Simulation summary

Zr2Ti4CuAgN2 (I4/mmm) | r2SCAN+D3(BJ)+SOC | mean density of states in a window of roughly ±0.4 eV centred on EF: 0.711 states/eV per atom
half-Heusler DyPtSb | HSE | mean density of states in a window of roughly ±0.4 eV centred on EF: 1.309 states/eV per atom | spin polarisation near the Fermi level: -99.47 % | maximum local spin moment: 5.018 μ_B
hexagonal Ag3Au (P63/mmc, No. 194) | HSE | mean density of states in a window of roughly ±0.4 eV centred on EF: 0.249 states/eV per atom | maximum zone-centre vibrational frequency of the computational cell: 155.8 cm⁻¹ | enthalpy of mixing ΔH_mix with respect to pure P63/mmc gold and P63/mmc silver: -46.02 meV per atom
monoclinic WC (P21/m, No. 11) | HSE | mean density of states in a window of roughly ±0.4 eV centred on EF: 0.339 states/eV per atom
Mn2FePt9 (P-3m1) | r²SCAN | mean density of states in a window of roughly ±0.4 eV centred on EF: 0.630 states/eV per atom | spin polarisation near the Fermi level: 10.16 % | shear modulus (VRH average): 94.16 GPa | Young's modulus (Voigt–Reuss–Hill average): 249.3 GPa | stiffness matrix element C11: 380.7 GPa | stiffness matrix element C12: 173.6 GPa
Sc6Bi2SbS3 (C2/m), -0.8% uniaxial strain along [010] | HISS | mean density of states in a window of roughly ±0.4 eV centred on EF: 0.355 states/eV per atom | strain-induced change in total energy: 0.487 meV per atom | longitudinal stress in uniaxial tension (+) or compression (−): -0.932 GPa
monoclinic Y3LuB4 (Cm, No. 8) | PBEsol+SOC | mean density of states in a window of roughly ±0.4 eV centred on EF: 0.652 states/eV per atom
orthorhombic ScPdAg (Fmm2, No. 42) | r²SCAN | mean density of states in a window of roughly ±0.4 eV centred on EF: 0.514 states/eV per atom